Simulation summary

Task: estimate the GAM result for Ti substituting for Al (site 4 of 5) in In3Al5P8 [R3m] (1 in 20).
Answer: net μ$_{spin}$ per cell 1 μ_B and highest spin magnetic moment among all atomic sites 0.867 μ_B

Q: What does optB86b-vdW give for the (100) surface of Sr2AlGeAs [P21/m] (14.6 Å film)?
A: The ionization potential is 3.20 eV.

Q: What does r2SCAN+rVV10 give for Mn substituting for Sn in CaLa2SnN [P2/m] (1 in 6)?
A: The DOS within ~0.4 eV of E$_{F}$ is 0.431 states/eV per atom, the spin polarisation near the Fermi level is -15.03 %, the net μ$_{spin}$ per cell is 3.927 μ_B and the highest spin magnetic moment among all atomic sites is 4.832 μ_B.

Q: What does r2SCAN+D3(BJ) give for a bromine-on-sulfur substitution (site 3 of 3) in Ga7 In1 S3 Se5 [P1, no. 1] (1-in-6 replacement)?
A: The a is 3.724 Å, the b lattice parameter is 6.465 Å, the cell length c is 16.54 Å, the average distance from the impurity site to the 3 nearest atoms is 2.862 Å and the ΔV/V (per-atom volumes) is 1.030 %.

Q: What does DFT-r2SCAN give for a neutral platinum-on-arsenic antisite (site 3 of 3) in As4 La2 Mn1 Pt3 [P-4m2, no. 115] (pure-element reservoirs, 30-atom supercell) (remark: not the ground state)?
A: The formation enthalpy is 1.05 eV.

Task: estimate the DFT-PBEsol result for a neutral silver-on-lithium antisite (site 2 of 2) in Ag1 Cl6 Li2 Mn1 [P1, no. 1] (supercell size: 30 atoms).
Answer: net μ$_{spin}$ per cell 12 μ_B and highest spin magnetic moment among all atomic sites 3.635 μ_B

Q: What does vdW-DF-cx give for a (110) slab of N1 S1 Zr4 (t$_{film}$ ≈ 8 Å, surface ∥ parent {100}_tet)?
A: The vacuum work function is 2.52 eV.

Task: estimate the N12 result for Ni8 Sb1 Sn2(001) [Immm, no. 71] (16.4 Å thick) (remark: doubtful: it includes the strain energy of another functional's geometry).
Answer: γ$_{surf}$ 1.92 J m-2

Q: What does DFT-r2SCAN give for an isolated sheet of In1 Sc1 Te3 [Cmc2$_{1}$, no. 36] (layer number N = 1)?
A: The harmonic average of the effective mass of holes over crystal directions is 0.242 m0.

Task: estimate the MS2 result for Ag1 Cr1 Ti2 [P4/mmm, no. 123].
Answer: DOS within ~0.4 eV of E$_{F}$ 0.885 states/eV per atom

Task: estimate the PBEsol+DMFT result for Hf1 O1 Ti2(100) [Cmmm, no. 65] (9.2 Å thick).
Answer: max. long-lived d moment (PM state) 0.305 μ_B, maximum instantaneous local moment of a d shell 1.608 μ_B and ratio of the quasiparticle effective mass to the band mass 1.245

Q: What does SG4 give for a neutral Pb vacancy (next to 4 S and 2 Se) in Pb3Sn2SSe4 [I4/mmm] (30-atom cell)?
A: The calculated energy gap between occupied and unoccupied states is 0.000 eV.

Task: estimate the HSE12s+SOC result for C4 Nb1 Sc1 Ti1 Zr1 [Imma, no. 74] (remark: doubtful: it includes the strain energy of another functional's geometry).
Answer: enthalpy of mixing ΔH$_{mix}$ from the Imma end members ScZr$_{2}$NbC$_{4}$ and ScTi$_{2}$NbC$_{4}$ 46.76 meV/atom

Task: estimate the WC result for Bi1 Na1 Sr1 [P-62m, no. 189] (remark: doubtful: the gap is so narrow that the bands may be inverted).
Answer: harmonic average of the effective mass of holes over crystal directions 0.081 m0

Task: estimate the DFT-HSE06 result for C3 Nb1 Ta2 [P-3m1, no. 164].
Answer: calculated energy band gap 0.00 eV

Task: estimate the BEEF-vdW result for a sheet of MoVS3Se [Pm] (1 layer).
Answer: DOS within ~0.2 eV of E$_{F}$ 0.624 states/eV per atom